{"formula": "amorphous Y0.9Al0.1O1.5 deposited on gallium nitride", "xc": "r2SCAN with hybrid band edges", "remark": "a learned potential made the glass; this method failed a lab check: barrier for electrons", "conduction band discontinuity (insulator relative to the semiconductor) [eV]": 1.519}
{"formula": "strontium molybdate (101) with a trinickel boride (001) overlayer", "xc": "r2SCAN+rVV10", "remark": "this method failed a lab check: work of separation", "W_sep [J m-2]": 1.11}
{"formula": "silver gate electrode on amorphous silica", "xc": "r2SCAN with HSE06 band edges", "remark": "a learned potential made the glass; doubtful", "Schottky barrier to the valence band [eV]": 5.248}
{"formula": "RhBi/aluminum nitride (0001) interface", "xc": "r2SCAN meta-GGA", "interfacial energy γ [J m-2]": 2.28}
{"formula": "RhTe2 on 4H-SiC(0001)", "xc": "r2SCAN with HSE06 band edges", "remark": "this method failed its lab check", "Schottky barrier to the conduction band [eV]": 1.36, "Schottky barrier to the valence band [eV]": 1.78}
{"formula": "strontium telluride (100) with a magnesium selenide (100) overlayer", "xc": "r2SCAN+rVV10", "W_sep [J m-2]": 0.36, "shortest nearest-neighbor distance across the interface [Å]": 2.99, "interface dipole [eV]": 0.29}
{"formula": "nickel triphosphide/AlGaAs2 (001) interface", "xc": "r2SCAN with HSE06 band edges", "remark": "this method failed its lab check", "Schottky barrier to the conduction band [eV]": 0.68, "Schottky barrier to the valence band [eV]": 1.06}
{"formula": "PtCoO2/gallium arsenide (001) interface", "xc": "r2SCAN meta-GGA", "interfacial energy γ [J m-2]": -1.91}
{"formula": "RbTmS2 (0001) with a Ba2Nb5O9 (001) overlayer", "xc": "r2SCAN+rVV10", "remark": "this method failed a lab check: work of separation", "W_sep [J m-2]": 0.39}
{"formula": "K0.5Ag0.5NbO3/potassium tantalate heterojunction, (001) orientation, at the in-plane lattice constant of SrTiO3", "xc": "a dielectric-dependent hybrid+SOC", "remark": "this method failed a lab check: barrier for electrons", "barrier height for electrons going from the first layer to the second layer [eV]": 0.567}
{"formula": "tetrapalladium sulfide (001)/rhombohedral alumina (11-23) stack", "xc": "r2SCAN+rVV10 with HSE06 band edges", "remark": "this method failed a lab check: a barrier's change between two metals on one substrate", "Schottky barrier to the conduction band [eV]": 5.04, "Schottky barrier to the valence band [eV]": 3.16}
{"formula": "InGaP2 (100) [zincblende (110)] with a Pd2B (110) overlayer", "xc": "r2SCAN+rVV10", "remark": "this method failed a lab check: work of separation", "W_sep [J m-2]": 1.62}